crystal  system  theory  remark  result
Nb–O bond cleavage in NbO(OH)2-ONbO(OH)2 (a cluster model of Nb2O5) by OH⁻ in aqueous solution  3 further explicit waters, etchant at 1 mol/L, hydrolysis  LC-ωPBE-D3(BJ)/SMD//B3LYP-D4  this method missed its lab check; the metal has fewer neighbors than in many solids, so may react far more easily than its film; the metal may hold too few waters; ωB97M-V's barriers on metals are below measured ones; forms with a further bridge, which can be much lower, were left out  maximum Gibbs energy rise from the reactants or any minimum to a later transition state at 25 °C 60.9 kJ mol⁻¹; log10(k$_{Eyring}$/s⁻¹) per bond at 25 °C with 1 mol/L etchant 2.1
aqueous-phase attack of the HF$_2$⁻ ion that cleaves the Si–N bond of Si(NH$_2$)$_2$F-NHSiH$_3$ (a cluster representing silicon nitride)  6 additional explicit water molecules, 1 M etchant, associative pathway, not the lowest path found  LC-ωPBE-D3(BJ)/SMD//B3LYP-D4  this method missed its lab check; ωB97M-V's Si-N barriers are far below those from measured etch rates  maximum Gibbs energy rise from the reactants or any minimum to a later transition state at 25 °C 59.3 kJ mol⁻¹